First-principles data

We ran r2SCAN+rVV10 on HfSn2O6 (hafnium tin oxide) (space group Cm, monoclinic) (remark: doubtful: it includes the strain energy of another functional's geometry) and found that its formation energy is -2.5 eV/atom.
When Cu3VSSe3 (space group R3m, rhombohedral) is calculated with HSE, the formation energy is -0.6 eV/atom.
We ran PET-OMat-S (machine-learned potential) on ordered ScAgAl0.25In0.75 (space group Imm2, orthorhombic) and found that its formation energy is -0.4 eV/atom.
When BePb2SSe2 (space group P-3m1) is calculated with HSE (remark: doubtful: it includes the strain energy of another functional's geometry), the formation energy is -0.4 eV/atom.
When Rb3LaBr6 (rubidium lanthanum bromide) (space group C2/m, monoclinic) is calculated with GGA-PBEsol, the formation energy is -2.0 eV/atom.
When ScInTe3 (space group P21/m) is calculated with r²SCAN, the formation energy is -0.9 eV/atom.
When RaSnCl6 (radium tin chloride) (space group R-3, rhombohedral) is calculated with rev-vdW-DF2 (remark: doubtful: it includes the strain energy of another functional's geometry), the formation energy is -1.7 eV/atom.
When Zr2GeAsTe2 (space group P-4m2, tetragonal) is calculated with rVV10, the formation energy is -0.7 eV/atom.